Computed values

gas-phase DEA reaction PF3 + e⁻ → PF2 + F⁻ | B2GP-PLYP-D3(BJ)//ωB97X-D3(BJ) (remark: not checked against measurements) | thermochemical threshold energy at 0 K: 2.17 eV
gas-phase dissociative electron attachment e⁻ + c-C4H6F2 → C4H5F2 (SMILES FC1(F)[CH]CC1) + H⁻, parent molecule: 1,1-difluorocyclobutane | B2GP-PLYP-D3(BJ)//ωB97X-D3(BJ) (remark: not checked against measurements) | thermochemical threshold energy at 0 K: 3.71 eV
Ga(NH3)⁺ + Cl + 2e⁻ channel in electron ionization of gaseous GaCl(NH3) | CCSD(T)//ωB97X-D3(BJ) (remark: not checked against measurements) | thermochemical threshold energy at 0 K: 9.73 eV
gas-phase dissociative ionization e⁻ + GeCl3(Me-amd) → GeCl2(Me-amd) + Cl⁺ + 2 e⁻, Me-amd: N,N'-dimethylacetamidinato | ωB97M-V//ωB97X-D3(BJ) (remark: not checked against measurements) | thermochemical threshold energy at 0 K: 16.74 eV
gas-phase dissociative electron attachment e⁻ + Ge(OMe)4 → Ge(OMe)3⁻ + OCH3 | r2SCAN-D4//ωB97X-D3(BJ) (remark: not checked against measurements) | thermochemical threshold energy at 0 K: 1.11 eV
gas-phase dissociative ionization e⁻ + C4F10 → n-C4F9⁺ + F + 2 e⁻, parent molecule: decafluorobutane | r2SCAN-D4//ωB97X-D3(BJ) | thermochemical threshold energy at 0 K: 14.09 eV
SiF2Br⁻ + Cl dissociation channel of electron attachment to an isolated SiF2ClBr molecule | B2GP-PLYP-D3(BJ)//ωB97X-D3(BJ) (remark: not checked against measurements) | thermochemical threshold energy at 0 K: 2.10 eV
gas-phase dissociative ionization e⁻ + CF3COMe → CF3C(O)CH2⁺ (rearranged) + H + 2 e⁻, parent molecule: 1,1,1-trifluoroacetone | PBE0-D3(BJ)//ωB97X-D3(BJ) | thermochemical threshold energy at 0 K: 13.60 eV
gas-phase reaction e + HfCl2(NH2)2 → HfCl(NH2)2 + Cl⁺ + 2e | ωB97M-V//ωB97X-D3(BJ) (remark: not checked against measurements) | thermochemical threshold energy at 0 K: 18.39 eV
gas-phase DEA reaction NI3 + e⁻ → NI2 + I⁻ | CCSD(T)//ωB97X-D3(BJ) (remark: not checked against measurements) | thermochemical threshold energy at 0 K: -1.97 eV
gas-phase dissociative ionization e⁻ + BH2(NMe2) → BH2⁺ + NMe2 + 2 e⁻ | PBE0-D3(BJ)//ωB97X-D3(BJ) (remark: not checked against measurements) | thermochemical threshold energy at 0 K: 13.94 eV
the gas-phase dissociative electron attachment e⁻ + LaF3 → LaF2 + F⁻ | CCSD(T)//ωB97X-D3(BJ) (remark: not checked against measurements) | thermochemical threshold energy at 0 K: 3.32 eV
gas-phase DEA pathway from SnH2(SiH3) to the fragment anion SiH3⁻ and its neutral counterpart SnH2 | r2SCAN-D4//ωB97X-D3(BJ) (remark: not checked against measurements) | thermochemical threshold energy at 0 K: 0.50 eV
SiH3SiH⁻ + H dissociation channel of electron attachment to an isolated Si2H5 molecule | PBE0-D3(BJ)//ωB97X-D3(BJ) (remark: not checked against measurements) | thermochemical threshold energy at 0 K: 1.34 eV
formation of the CBrI⁺/Br⁻ ion pair in electron collisions with free CBr2I molecules | r2SCAN-D4//ωB97X-D3(BJ) (remark: not checked against measurements) | thermochemical threshold energy at 0 K: 7.45 eV
gas-phase dissociative ionization e⁻ + SiHMe(OEt) → SiH(OEt)⁺ + CH3 + 2 e⁻ | B2GP-PLYP-D3(BJ)//ωB97X-D3(BJ) (remark: not checked against measurements) | thermochemical threshold energy at 0 K: 10.39 eV